DFT results

Calculations on the reaction Al-O + H2S → Al-SH + H-O of one molecule with one Al-O bond in Al$_{2}$O$_{3}$ (amorphous) (for one representative 1.75 Å Al–O bond, attacked Al coordinated by 4 O, leaving O by 3 Al, at 123° and 132° to the breaking bond) with PBE0-D3(BJ) on r2SCAN+rVV10 geometries (remark: not checked against measurements; a learned potential made the glass; other bonds change too; the search is unsure in glasses with a metal) yield an energy of the unreacted molecule adjacent to the bond vs. the isolated molecule and guest-free glass of 2.06 eV.
Calculations on SiH$_{3}$SiH$_{2}$SiH$_{2}$(a) → SiH$_{3}$SiH$_{2}$(a) + SiH$_{2}$(a) at the Si-terminated WSi$_{2}$(112) surface, tetragonal polymorph with harmonic transition-state theory on rev-vdW-DF2 (remark: this method missed its lab check on barriers) yield a log10 of the forward rate coefficient in s⁻¹ at 200 °C of 5.7, a log10 of the forward rate coefficient in s⁻¹ at 300 °C of 6.9, a log10 of the forward rate coefficient in s⁻¹ at 400 °C of 7.8 and a lg(k$_{rev}$/s⁻¹) at 300 °C, site-normalised, unit coverages of 2.0.
Calculations on one helium atom on suspended defect-free monolayer 1H-MoS$_{2}$ with HSE06-D3(BJ) on r2SCAN+rVV10 geometries (remark: r2SCAN+rVV10 missed its lab check on the few such cases measured) yield a physisorption energy (negative if bound) of -0.027 eV.
Calculations on the initial uptake of RuO4 with no inhibitor on pristine Pt(111) compared to a-SiO$_{2}$ with a surface OH density of 4.1 per nm² (precursor gas at 10 Pa) with transition-state theory on rev-vdW-DF2//r2SCAN+rVV10 (no better than guessing on published processes) (remark: this method missed its lab check on sticking probabilities; first steps on ideal surfaces, not a film's selectivity; one patch of a glass that a learned potential made; the limits are for a further step that takes 1 s or no time; the slab has a lower form; this approach missed its lab check on selectivity; uptake on Pt(111) may be too high) yield a lower estimate of log10 of the relative uptake rate, Pt(111) vs. SiO$_{2}$, at T = 150 °C of 12.2, a lower estimate of log10 of the relative uptake rate, Pt(111) vs. SiO$_{2}$, at T = 250 °C of 8.8, a lower estimate of log10 of the relative uptake rate, Pt(111) vs. SiO$_{2}$, at T = 350 °C of 5.4, an upper bound of log_10(r_Pt(111)/r_SiO$_{2}$), r = uptake rate, at 150 °C of 24.7, an upper bound of log_10(r_Pt(111)/r_SiO$_{2}$), r = uptake rate, at 250 °C of 23.1 and an upper bound of log_10(r_Pt(111)/r_SiO$_{2}$), r = uptake rate, at 350 °C of 21.9.
Calculations on an 8-layer stack of BN in Ab Bc Ca Ab Bc Ca Ab Bc stacking (stacking listed bottom to top, anions in uppercase) with rev-vdW-DF2 (remark: not checked against measurements) yield a perpendicular separation of neighbouring atomic planes across the gap between layers 7 and 8 from the bottom of 3.272 Å.
Calculations on Al,Ta:HfO$_{2}$, orthorhombic Pbcn, 6.25% Al + 6.25% Ta on cation sites (cell and ions relaxed to zero stress, single Hf$_{28}$Al$_{2}$Ta$_{2}$O$_{64}$ SQS cell) with r2SCAN+rVV10 yield an effective coordination of Al atoms of 5.9, an average bond distance of Al to its bonded neighbors of 1.954 Å, an effective coordination of Hf atoms of 5.8, an average bond distance of Hf to its bonded neighbors of 2.077 Å, an effective coordination of Ta atoms of 5.8 and an average bond distance of Ta to its bonded neighbors of 1.983 Å.
With RPBE//rev-vdW-DF2, we obtain for RuHCl(CO)$_{3}$* → RuCl(CO)$_{3}$* + H* on Ru(0001) (remark: a ligand is bound by another atom than usual) a barrier height from the adsorbed reactant to the transition state of 0.06 eV.
Calculations on the initial uptake of bis(ethylcyclopentadienyl)ruthenium after the inhibitor (dimethylamino)trimethylsilane (100 Pa; a full layer wherever it stays) on pristine Ru(0001) compared to a-TiO$_{2}$ with a surface OH density of 4.1 per nm² (precursor gas at 10 Pa) with transition-state theory on optB88-vdW//r2SCAN+rVV10 (no better than guessing on published processes) (remark: r2SCAN+rVV10 missed its lab check on sticking probabilities; first steps on ideal surfaces, not a film's selectivity; one patch of a glass that a learned potential made; this approach missed its lab check on selectivity; uptake on Ru(0001) is rough; uptake on TiO2 is rough) yield a log10 of the Ru(0001)/TiO$_{2}$ uptake rate ratio at 150 °C of 39.1, a log10 of the Ru(0001)/TiO$_{2}$ uptake rate ratio at 250 °C of 31.6 and a log10 of the Ru(0001)/TiO$_{2}$ uptake rate ratio at 350 °C of 26.6.
With r2SCAN+rVV10, we obtain for the polar Pca2₁ phase of ZrO$_{2}$ with 6.25 cat.% Si (film orientation (001), biaxial strain -3%, alloy model: one Zr$_{30}$Si$_{2}$O$_{64}$ SQS, domain state: single, tensor axes: 1 = long axis, 3 = P direction from the fluorite reference) (remark: not checked against measurements) an e$_{31}$ of -0.57 C/m², an e$_{32}$ of -1.96 C/m², an e$_{15}$ of 0.08 C/m² and an e$_{24}$ of 0.89 C/m².
With DD-PBE0, we obtain for O vacancy in amorphous Ga–Zn–O with a cation ratio Ga:Zn of 5:1 (mean over sites, Fermi level at the conduction band minimum, against ½O$_{2}$) (remark: a learned potential made the glass; not checked against measurements) a ΔE$_{f}$ (charge +2) of 5.99 eV and a ΔE$_{f}$ (charge 0) of 3.91 eV.
Calculations on AgAuZn2 [Fm-3m] with RPBE (remark: not checked against measurements) yield an A$_{FS}$ (sum of spin-up and spin-down) of 34.6 Å⁻², a Fermi velocity averaged over the Fermi surface of 14.1 ×10⁵ m/s and a DOS at E$_{F}$ of 0.256 states/(eV atom).
Calculations on an As-on-Al antisite in AlAs (charge +2, atom: Al with 4 As at 2.44 to 2.52 Å, 4.1 Å from the defect) with HSE06 ΔSCF on r2SCAN geometries (remark: such values missed their lab check, which had only other elements) yield an Al 2p core-electron binding energy shift (ΔCEBE) relative to the pristine lattice of 0.66 eV.
With rev-vdW-DF2, we obtain for Mo(NH)Br adsorbed on the Mo/N-terminated (001) surface of β-Mo$_{2}$N (remark: this method missed its lab check) an E$_{form}$ using solid Mo and HBr, NH$_{3}$ and H$_{2}$ gases as references of -1.83 eV.
Calculations on the gas-phase dissociative ionization e⁻ + SnMe3(OMe) → SnMe2(OMe)⁺ + CH3 + 2 e⁻ with r2SCAN-D4//ωB97X-D3(BJ) (remark: not checked against measurements) yield a thermochemical reaction threshold ΔE(0 K) of 9.20 eV.
Calculations on a Si vacancy in quartz (SiO$_{2}$) [P3$_{2}$21] (charge -3, spin 1/2, about C1 symmetry, nucleus: O with 2 Si at 1.58 to 1.82 Å, part of the defect, 2.97 Å from the atom with the most spin) with DD-PBE0 on HSE06 geometries (remark: HSE06, which gave the structure, may spread the hole too far) yield a ¹⁷O hyperfine coupling (A$_{xx}$ + A$_{yy}$ + A$_{zz}$)/3 of 0.70 MHz, an anisotropic part b of the ¹⁷O hyperfine interaction (A∥ = a$_{iso}$ + 2b) of -0.24 MHz, an e²qQ/h for ¹⁷O of -5.97 MHz and a net spin within the atom's Voronoi cell of -0.001 electrons.
With r2SCAN, we obtain for a Ga atom (bonded to 4 O; 3.47 Å from the defect) at an O vacancy (charge 0; the missing O was bonded to 2 Ga and 1 Zn; nearest metals Ga at 1.4 Å, Ga at 1.6 Å, Zn at 1.7 Å, Ga at 3.1 Å and Ga at 3.5 Å) in amorphous multicomponent oxide with In, Ga and Zn cations in a mole ratio of 1:1:4 (remark: not checked against measurements; a learned potential made the glass; with the core hole its sign may differ) a Ga 1s binding energy shift in the initial-state approximation, relative to the Ga mean in the pristine film of 0.30 eV and a defect-induced initial-state shift in the Ga 1s binding energy of the same atom of -0.03 eV.
With ωB97M-V/SMD//B3LYP-D4, we obtain for the second transition state in the aqueous cleavage of the Si-Si bond of Si(SiH3)3-SiH3 (a cluster model of silicon) by OH⁻ (3 further explicit waters, etchant at 1 mol/L, direct path with no adduct; at this point: H transfer) a Si-Si Wiberg bond order (bond to the leaving group) of 0.03, an intrinsic atomic orbital partial charge on the central silicon atom of 0.49 e and a q$_{IAO}$(leaving Si) of -0.08 e.
Calculations on the jump of one solute Pd atom into a neighboring Rh vacancy in Rh [Fm-3m] (2.69 Å jump with fractional vector 0, 0.5, 0.5) with LAK + a wind-force scattering model (remark: the same calculation in r2SCAN missed its lab check; the calculated sign isn't robust; its sign is often wrong in transition metals) yield an electron-wind coefficient K = Z*$_{wind}$ ρ for current along the jump (negative for a push along the electron flow) of -17 μΩ-cm.
With CCSD(T)//ωB97X-D3(BJ), we obtain for gas-phase ligand exchange between Zn(CH$_{3}$)$_{2}$ and AlH$_{3}$ to form ZnH(CH$_{3}$) and AlH$_{2}$(CH$_{3}$) (remark: not checked against measurements) a ΔH of reaction at 298 K of -8.8 kJ/mol.
With r2SCAN on r2SCAN+rVV10 geometries, we obtain for 2H-WS2 (P63/mmc) with P on 1% of the S sites (3.7×10²⁰ cm⁻³) (bulk layered crystal, periodic array of neutral dopants, at the undoped r2SCAN+rVV10 lattice, no spin-orbit coupling) (remark: not checked against measurements) an Ω$_{cell}$ × rms hole–dopant matrix element M$_{kk}$′ for k and k′ 0.46 Å⁻¹ apart at 0.34 eV from the band edge of 140 eV Å³.
With B3LYP-D4/C-PCM, we obtain for the intermediate in the aqueous cleavage of the Si-N bond of SiF-NH at a corner of the cage Si4(NH)6, whose other corners bear H (a cluster model of silicon nitride) by acid hydrolysis with H3O⁺ (3 further explicit waters, etchant at 1 mol/L, associative path; at this point: adduct) a d(Si–N) for the bond to the leaving group of 2.048 Å, a Si-O bond length (entering group) of 1.823 Å and a bond angle between the newly attached and departing groups of 168 deg.
Calculations on gaseous ZnBrI (name: bromoiodozinc) with r2SCAN-D4//ωB97X-D3(BJ) (remark: this method's mean absolute error is over its lab check's limit) yield a vertical ionization potential of 9.64 eV.
Calculations on a C atom (in C3H10NSi; bonded to 3 H and Si, and to Ta of the surface) of reacted SiMe3(NHSiMe3) (split into C3H10NSi (on Ta) and C3H9Si (on Ta)) on TaN(100) (cubic, clean, distorted) (adsorption density 0.65 nm⁻²) with r2SCAN ΔSCF on r2SCAN+rVV10 geometries (remark: not checked against measurements; the thin slab distorts; the surface is metastable, as it has a lower form; the slab is probably too thin, so it may be 0.4 eV off; other products may be lower) yield a core-level C 1s binding-energy shift (relative to C bonded to 3 H and Si in gaseous SiMe3(NHSiMe3), after adding the adsorbate-free surface's work function) of -1.45 eV, an initial-state part of the C 1s shift (relative to C bonded to 3 H and Si in gaseous SiMe3(NHSiMe3), after adding the adsorbate-free surface's work function) of 0.74 eV and a final-state (screening) part of the C 1s shift (relative to C bonded to 3 H and Si in gaseous SiMe3(NHSiMe3), after adding the adsorbate-free surface's work function) of -2.19 eV.
Calculations on gaseous TiCl3Br⁺ (doublet, cation of: bromotrichlorotitanium) with ωB97X-D3(BJ) yield a largest chlorine–titanium–chlorine bond angle of 116 deg.
With PBEsol + Boltzmann transport with a constant mean free path, we obtain for Mo (crystal structure from r2SCAN) (remark: not checked against measurements) a transverse orbital magnetoresistance ratio averaged over three axes for field times mean free path of 100 T nm of 0.67 %, a transverse orbital magnetoresistance ratio averaged over three axes for field times mean free path of 1000 T nm of 26 %, a three-axis-averaged longitudinal orbital magnetoresistance at Bλ = 100 T·nm of 0.060 % and a three-axis-averaged longitudinal orbital magnetoresistance at Bλ = 1000 T·nm of 1.5 %.
Calculations on the gas-phase reaction P(iBu)3 → P(iBu)2 + iBu with a collision-limit estimate on ωB97M-V//PBE0-D3(BJ) (remark: not checked against measurements) yield an upper limit of log10 k∞ (k∞ in s⁻¹) at 200 °C of -12.1, an upper limit of log10 k∞ (k∞ in s⁻¹) at 300 °C of -6.2 and an upper limit of log10 k∞ (k∞ in s⁻¹) at 400 °C of -2.1.
Calculations on the F interstitial in zinc-blende SiGe (ordered alloy, lowest-energy configuration for each charge state) with HSE06 (remark: the same atoms are lower as another defect; not checked against measurements) yield an E(−1/+1) - E$_{VBM}$ of 0.39 eV, a ∂(ε(+1/-1) − E$_{VBM}$)/∂P of -32 meV/GPa and a pressure coefficient of the (+1/-1) transition level relative to the conduction band, as depth below the CBM of 14 meV/GPa.
With ωB97M-V//ωB97X-D3(BJ), we obtain for the gas-phase reaction SiH(CH$_{3}$)$_{3}$ + CH$_{3}$OH → Si(CH$_{3}$)$_{3}$(OCH$_{3}$) + H$_{2}$ (remark: this method missed its lab check on activation energies) a singlet TS enthalpy relative to isolated reactants (T = 298 K) of 137.1 kJ/mol.
Calculations on the sublimation Zr2(NMe2)6I2(s) → Zr2(NMe2)6I2(g) (molecular solid crystallizing in P-1, primitive cell containing 2 formula units) with r2SCAN-D4//rev-vdW-DF2 (remark: the same calculation in rev-vdW-DF2 missed its lab check on differences between like compounds) yield a magnitude of the static lattice energy (vibrations neglected) of 140.9 kJ/mol, a Δ$_{sub}$H at 298 K (approximated by static Δ$_{sub}$E − 2RT) of 136.0 kJ/mol and a dispersion component (D4) of the static energy of sublimation of 83.1 kJ/mol.
Calculations on one Co atom adsorbed on free-standing monolayer graphene with a pentagon-heptagon grain boundary of tilt angle 21.8° with rev-vdW-DF2 on r2SCAN+rVV10 geometries (remark: not checked against measurements; assumes that the spin changes freely) yield an E$_{b}$ for penetration through the sheet, from the landing site of 3.47 eV.
Calculations on the decomposition step of surface-bound cyclic CH(SiH$_{2}$)CHCHCHCH to cyclic CH(SiH)CHCHCHCH plus adsorbed H on Co/Si-terminated CoSi(100) with harmonic transition-state theory on optB88-vdW//rev-vdW-DF2 (remark: the same calculation in rev-vdW-DF2 missed its lab check on barriers) yield a log10 of the forward rate coefficient in s⁻¹ at 200 °C of 9.8, a log10 of the forward rate coefficient in s⁻¹ at 300 °C of 10.5 and a log10 of the forward rate coefficient in s⁻¹ at 400 °C of 11.0.
With r2SCAN, we obtain for H interstitial in an amorphous Ga-Zn mixed oxide (Ga:Zn = 2:1 by moles of metal) (charge state q = +1, hydroxyl with r(O–Ga) = 1.93 Å, r(O–Zn) = 2.18, 2.24 Å and r(H···O) = 2.1 Å to the next O) (remark: a learned potential made the glass; this method's wavenumbers just missed their lab check) an O-H stretching frequency in the harmonic approximation of 3668 cm^-1, a length of the O–H bond of 0.971 Å and a H Bader charge of 0.59 e.